| Crystal | Symmetry | System | Functional | Remark | Isotropic ²⁷Al hyperfine coupling a [MHz] | Axial ²⁷Al hyperfine coupling b (A∥ = a + 2b) [MHz] |
|---|---|---|---|---|---|---|
| wurtzite AlN | - | pair made of zinc on the aluminum site and carbon on the nitrogen site, charge -1, spin 1/2, about C3v symmetry, nucleus: Al with 4 N at 1.86 to 1.90 Å, 4.89 Å from the atom with the most spin, mean of 3 alike | DD-PBE0 on HSE06 geometries | the isotropic part lacks core polarization | 4.33 | 0.81 |
| corundum (Al2O3) | - | pair made of hafnium on the aluminum site and fluorine on the oxygen site, charge +1, spin 1/2, about C1 symmetry, nucleus: Al with 6 O at 1.81 to 1.99 Å, 3.55 Å from the atom with the most spin | DD-PBE0 on HSE06 geometries | the isotropic part lacks core polarization | 20.0 | 1.29 |
| monoclinic HfO2 | P21/c | Al on Hf's site next to interstitial Cu, charge +3, spin 1/2, about C1 symmetry, nucleus: Al with 6 O at 1.85 to 2.18 Å and 1 Cu at 2.53 Å, part of the defect, 2.96 Å from the atom with the most spin | DD-PBE0 on HSE06 geometries | the isotropic part lacks core polarization | -0.79 | 0.54 |
| ZrHfO4 | Pc | pair made of yttrium on the hafnium site and aluminum on the hafnium site, polar orthorhombic phase, Hf and Zr in alternate (001) planes, charge -1, spin 1/2, about C1 symmetry, nucleus: Al with 6 O at 1.90 to 2.01 Å, part of the defect, 1.9 Å from the atom with the most spin | r²SCAN on HSE06 geometries | this charge is never the stable one; the isotropic part lacks core polarization | -27.5 | 0.78 |